Computed values

With HSE06, we obtain for KCl3 (space group C2/m) a calculated smallest direct gap of 3.48 eV.

With HSE06, we obtain for trigonal Sr₂SbAs (space group P31m, No. 157) a calculated band-gap energy of 0.4 eV.

With r²SCAN+U, we obtain for monoclinic K₂FeVO₅ (space group P2₁, No. 4) a net magnetization of 0.0 Bohr magnetons per atom.

With PBE, we obtain for Ba2CaWO6 (space group Fm-3m) a net magnetization of 0.0 Bohr magnetons per atom.

Calculations on tetragonal Ra₂FeO₃I (space group P4/nmm, No. 129) with r²SCAN+U yield a volume per atom of 22 A^3/atom.

With DD-r²SCANH, we obtain for monoclinic Al₂SiO₄F₂ (space group Cm, No. 8) a calculated band-gap energy of 10.8 eV.

With r²SCAN+rVV10, we obtain for tetragonal LiTiF₄ (space group I4₁md, No. 109) a net magnetization of 0.2 Bohr magnetons per atom.

With r2SCAN, we obtain for tetragonal CsSrFe₄As₄ (space group P4/mmm, No. 123) a B0 of 44 GPa.

With r2SCAN, we obtain for RbLiMgO2 (space group C2/m) a r2SCAN-calculated ε_inf of 2.91.

Calculations on orthorhombic Fe₂Pd₃Pt₃ (space group Pmmm, No. 47) with PBE yield a ΔHf of -0.2 eV per atom.

Calculations on triclinic Na₂Mn₂As₂O₇(AsO₄) (space group P1, No. 1) (element: Na) with r²SCAN+U yield an E_hull after complete Na extraction of 50 meV/atom.

With r2SCAN, we obtain for cubic Na₂PtHg (space group Fm3̄m, No. 225) a crystal density of 9.01 g/cm^3, an E_coh of 2.20 eV per atom and a Fermi-level density of states of 0.19 per eV per atom.

With HSE06, we obtain for monoclinic Na₃Cu₂SbO₆ (space group C2/m, No. 12) a calculated smallest direct gap of 3.96 eV.

With r2SCAN, we obtain for orthorhombic VSb (space group Cmcm, No. 63) (non-spin-polarized) a volume per atom of 20 A^3/atom.

With a study of an altermagnet's splitting in HSE06 (with r²SCAN's k-mesh correction), we obtain for monoclinic TlCuMnS₂ (space group Cc, No. 9) (remark: from a coarse k-mesh) a mean AM spin splitting at the HSE06 level of 0.084 eV.

With spin-polarised G0W0@HSE06 (with PBEsol+U's spin-orbit coupling added), we obtain for tetragonal RbLiMnO₂ (space group P4̄m2, No. 115) (start: HSE06) a G0W0(HSE06) quasiparticle gap including SOC of 2.23 eV, a conduction band edge spin splitting (HSE06+G0W0 with SOC) of 0.00 eV and an energy of the lowest unoccupied d state above the CBM (G0W0 on HSE06, with SOC) of 3.38 eV.

Calculations on rhombohedral V₂SbAsO₆ (space group R3, No. 146) with r2SCAN yield a volume per atom of 15 A^3/atom.

With r2SCAN, we obtain for tetragonal YNi₄B₄ (space group P4₂/n, No. 86) a net magnetization of 0.0 Bohr magnetons per atom.

Calculations on orthorhombic Na₂PtS₂ (space group Immm, No. 71) with HSE06 yield a calculated band-gap energy of 1.8 eV.

With PBE, we obtain for NbGa5 (space group I4/mmm) a net magnetization of 0.0 Bohr magnetons per atom.

Calculations on tetragonal GdZnAsO (space group P4/nmm, No. 129) with r2SCAN yield a volume per atom of 18 A^3/atom.

Calculations on tetragonal TiIr₇B (space group P4/nmm, No. 129) with PBE yield a crystal density of 18.59 g/cm^3, an energy above the lowest-energy combination of other phases of 112 meV/atom, an E_coh of 7.25 eV per atom and a Fermi-level density of states of 1.00 per eV per atom.

With r2SCAN, we obtain for hexagonal ZrAuAl (space group P6̄m2, No. 187) a net magnetization of 0.0 Bohr magnetons per atom.

With PBE, we obtain for hexagonal ErPdZn (space group P6̄2m, No. 189) (remark: 4f moments left out) a net magnetization of 0.0 Bohr magnetons per atom.